Calculated properties

compound & symmetry & functional & result & observed \\
\hline
Cd$_4$Sn$_2$S$_3$Te$_3$ & P3m1 & r2SCAN & calculated density 6.356 g/cm³; average nearest-neighbor distance ⟨d$_{NN}$⟩ 2.888 Å; lattice parameter along the a axis 4.153 Å; c 20.40 Å; average Cd-site bond length (6 nearest neighbors) 2.890 Å & - \\
YO$_2$ & I4$_1$/amd & r2SCAN & calculated density 3.801 g/cm³; average nearest-neighbor distance ⟨d$_{NN}$⟩ 2.223 Å; lattice parameter along the a axis 4.284 Å; c 11.51 Å; minimum nearest-neighbour distance for Y 2.223 Å & - \\
Y$_2$ScRu$_9$ & R$\bar{3}$m & r2SCAN & calculated density 9.255 g/cm³; average nearest-neighbor distance ⟨d$_{NN}$⟩ 2.674 Å; lattice parameter along the a axis 5.184 Å; c 26.19 Å; average Ru-site bond length (first coordination sphere) 2.621 Å & - \\
SnPb$_4$Se$_4$Te & R3m & r²SCAN+rVV10 & calculated density 7.811 g/cm³; average nearest-neighbor distance ⟨d$_{NN}$⟩ 3.068 Å; lattice parameter along the a axis 4.375 Å; c 53.53 Å; average Pb-site bond length (6 nearest neighbors) 3.097 Å & - \\
NaAlTe2 & I-42d & PBEsol & calculated density 3.838 g/cm³; average nearest-neighbor distance ⟨d$_{NN}$⟩ 2.738 Å; lattice parameter along the a axis 7.188 Å; c 10.22 Å; average Na-site bond length (4 nearest neighbors) 3.107 Å & - \\
Bi$_2$STe$_2$ & P2/m & r²SCAN+D3(BJ) & calculated density 7.291 g/cm³; average nearest-neighbor distance ⟨d$_{NN}$⟩ 2.897 Å; lattice parameter along the a axis 7.354 Å; cell length b 4.274 Å; c 10.42 Å; β (conventional cell) 101.2 deg & Bi2STe2 (tetradymite, R-3m): density = 7.3 g/cm³ \\
VWMoMn & P4$_2$/mmc & r2SCAN & calculated density 11.55 g/cm³; average nearest-neighbor distance ⟨d$_{NN}$⟩ 2.621 Å & - \\
IrSnSe$_4$ & P2/m & r²SCAN+D3(BJ) & calculated density 7.824 g/cm³; average nearest-neighbor distance ⟨d$_{NN}$⟩ 2.522 Å; lattice parameter along the a axis 5.273 Å; cell length b 3.785 Å; c 6.665 Å; β (conventional cell) 90.79 deg & - \\
Ta$_7$Ge & Pm$\bar{3}$ & r2SCAN & calculated density 15.65 g/cm³; average nearest-neighbor distance ⟨d$_{NN}$⟩ 2.664 Å; lattice parameter along the a axis 5.218 Å; average Ta-site bond length (first coordination sphere) 3.017 Å & - \\
TaCo5 & P-62m & r2SCAN & calculated density 11.29 g/cm³; average nearest-neighbor distance ⟨d$_{NN}$⟩ 2.486 Å; lattice parameter along the a axis 4.449 Å; c 4.080 Å; average Co-site bond length (12 nearest neighbors) 2.541 Å & - \\
Ba2TlNbO6 & Fm-3m & HSE06 & calculated density 7.488 g/cm³; average nearest-neighbor distance ⟨d$_{NN}$⟩ 2.199 Å; lattice parameter along the a axis 8.399 Å; minimum nearest-neighbour distance for Tl 2.226 Å & - \\
CaCu & Pm$\bar{3}$m & r2SCAN & calculated density 3.904 g/cm³; average nearest-neighbor distance ⟨d$_{NN}$⟩ 3.059 Å; lattice parameter along the a axis 3.532 Å; average Cu-site bond length (8 nearest neighbors) 3.059 Å & CaCu (α, Pnma): density = 3.52 g/cm³ (X-ray diffraction) \\